{"compound": "trigonal ScAuSSe", "space_group": "P3m1, #156", "system": "atomically thin sheet, 1 ML", "method": "PET-MAD-S 1.6+D3(BJ) (machine-learned potential)", "E_f [eV/atom]": -1.0}
{"compound": "hexagonal Hf₅Sb₄", "space_group": "P6₃/mcm, #193", "system": "W dopant on a Hf site (14-fold site), 1/20 substitution", "method": "GGA-PBE", "a [Å]": 8.769, "unit-cell parameter c [Å]": 5.878, "average of the 14 shortest interatomic distances from the doping site [Å]": 3.192, "volume change per atom [%]": -0.639}
{"compound": "3R-niobium disulphide", "method": "r²SCAN", "density of states N(E) averaged over approximately E_F ± 0.4 eV [states/eV per atom]": 0.692}
{"compound": "ZrMoSe4", "space_group": "Cm", "system": "sheet, 1 layer", "method": "GGA-PBE", "density of states N(E) averaged over approximately E_F ± 0.2 eV [states/eV per atom]": 0.559}
{"compound": "rhombohedral Bi2Se3", "space_group": "R-3m", "system": "sheet, 1 layer", "method": "MACE-MPA-0+D3(BJ) (machine-learned potential)", "E_f [eV/atom]": -0.4}
{"compound": "monoclinic ZrHfS₄", "space_group": "P2/m, #10", "system": "As dopant on a S site (next to 1 Hf and 2 Zr), biaxial strain: +2%, strain plane: (100) ({0001} in the hexagonal basis), doping level: 1 in 16", "method": "r2SCAN+rVV10", "calculated largest gap near E_F [eV]": 0.679, "calculated E_LUMO − E_HOMO [eV]": 0.000}
{"compound": "Si2P2O", "space_group": "Cmc21", "system": "neutral P vacancy, 30-atom cell, from the pure elements", "method": "DFT-LDA", "remark": "doubtful: it includes the strain energy of another functional's geometry", "E_f [eV]": 3.2}
{"compound": "gallium germanium telluride (GaGeTe)", "system": "neutral Te vacancy defect in a sheet, 24-atom supercell", "method": "GGA-PBEsol", "z_max − z_min of the atomic positions [Å]": 8.251, "average outward movement of the atoms coordinating the defect site [Å]": -0.152, "maximum host-atom displacement [Å]": 0.534}
{"compound": "trigonal AlInCu₂O₄", "space_group": "P3̄m1, #164", "method": "GGA-PBEsol", "softest optical mode frequency at q = 0 (negative if unstable) [cm^-1]": 50.88}
{"compound": "(010)-oriented orthorhombic SnSi₃ surface", "space_group": "Fmm2, #42", "system": "slab thickness 9.6 Å, H-passivated", "method": "r²SCAN", "conduction band minimum below the vacuum level [eV]": 3.7}
{"compound": "(112̄0)-oriented rhombohedral Al₂PAs surface", "space_group": "R3m, #160", "system": "7.9 Å thick", "method": "HSE", "calculated band gap [eV]": 1.9}
{"compound": "cubic TiSrLiH₆", "space_group": "F4̄3m, #216", "system": "vanadium dopant on a Ti site, 1/4 substitution", "method": "HSE03", "remark": "doubtful", "calculated largest gap near E_F [eV]": 1.076}
{"compound": "orthorhombic MoWTe₄", "space_group": "Pmmn, #59", "system": "atomically thin sheet, 1 ML", "method": "rev-vdW-DF2", "energy of cleavage [J/m^2]": 0.4}
{"compound": "cubic RuTaSb", "space_group": "F4̄3m, #216", "system": "neutral Ru antisite on the Sb site, 24-atom supercell", "method": "HSE", "remark": "doubtful: the step to a band edge, which was taken from another method's bands, may not hold here", "calculated E_LUMO − E_HOMO [eV]": 0.000}
{"compound": "hexagonal niobium(IV) selenide (NbSe₂)", "space_group": "P6₃/mmc, #194", "method": "rev-vdW-DF2", "density of states N(E) averaged over approximately E_F ± 0.4 eV [states/eV per atom]": 0.597}
{"compound": "(112̄0)-oriented rhombohedral Zn₄MgS₅ surface", "space_group": "R3m, #160", "system": "5.8 Å thick", "method": "GGA-PBE", "γ_surf [J/m^2]": 0.4}